First-principles data

Calculations on Se-site As (As_Se) in a sheet of beryllium selenide (12.5% As-doped) with DFT (r2SCAN) yield a height difference Δz between the highest and lowest atoms of 3.205 Å, a doped-site bond distance d_avg, averaged over the 4 nearest neighbours of 2.270 Å and an areal strain based on area per atom of -1.490 %.
With DFT (r2SCAN), we obtain for the double perovskite LiLa2ReO6(010) surface (8.5 Å thick film) a VBM depth below vacuum of 4.55 eV.
Calculations on the Cs3TaO4(100) surface in I-42m (9.2 Å thick film) with HSE12s yield a calculated bandgap of 3.69 eV.
Calculations on In-site Cd (Cd_In) in InAl3P4 in R3m (1 of 4 replaced) with hybrid DFT (HSE06) (remark: doubtful) yield a calculated widest gap in the density of states around EF of 1.537 eV, a total spin magnetic moment of the cell of 0.000 μB and a highest spin magnetic moment among all atomic sites of 0.000 μB.
Calculations on a (100) film of Zn2In3 (roughly 11 angstroms thick) with optB86b-vdW yield an electronic DOS in a window of about ±0.2 eV centered on the Fermi energy of 0.451 states/eV per atom.
Calculations on Ta2WN3 in P3 with DFT-PBEsol yield an electronic DOS in a window of about ±0.4 eV centered on the Fermi energy of 0.384 states/eV per atom.
With DFT-PBEsol, we obtain for a neutral Rh antisite on the Ga site (Rh_Ga) (12-fold site) in Rh2Ga5 in P-1 (28-atom host supercell, Ga-rich regime) a ΔEf of 2.16 eV.
Calculations on Tl-site Hg (Hg_Tl) in NaTl2AlF6 in Fm-3m (1 of 8 replaced) with DFT (r2SCAN) yield a calculated widest gap in the density of states around EF of 3.014 eV and a calculated electronic gap between occupied and empty levels of 0.706 eV.
Calculations on the Ni4Al(001) surface in I4/m (5.3 Å thick film) with DFT (LDA) yield a WF of 4.99 eV.
With hybrid DFT (HSE06), we obtain for Ca substituting for Mo in β-MoSi2 in P6222 (1 in 9) a calculated electronic gap between occupied and empty levels of 0.000 eV.
Calculations on the (110) surface of Fr2NiCl6 in Fm-3m (3.6 Å film) with HISS+SOC yield an EA of 5.10 eV.
Calculations on a neutral Ag vacancy (site 3 of 7) in Ag14SnGe in Amm2 (32-atom cell) with DFT (r2SCAN) yield a mean outward displacement of first-shell atoms from the defect site of -0.027 Å and a largest atomic shift in the host crystal of 0.086 Å.
Calculations on Ga-site In (In_Ga) (5-fold site) in Fr2Ga3 in Fmmm (1 of 18 replaced) with DFT-PBEsol yield a ΔE_sub of 0.11 eV.
With MACE-MPA-0 (machine-learned potential), we obtain for P-site Si (Si_P) (site 1 of 3) in In2Ga2P3Sb in P3m1 (1 of 12 replaced) a ΔE_sub of 1.25 eV.
Calculations on MgBe3Ge4P8 in C2 with GW (G0W0 from r2SCAN) yield a calculated bandgap of 1.90 eV.
Calculations on As-site P (P_As) in chalcopyrite cadmium tin arsenide (1 of 20 replaced) with DFT (r2SCAN) yield a length of lattice vector a of 6.142 Å, a unit-cell edge length c of 11.98 Å, a doped-site bond distance d_avg, averaged over the 4 nearest neighbours of 2.566 Å and a change in cell volume per atom of -0.540 %.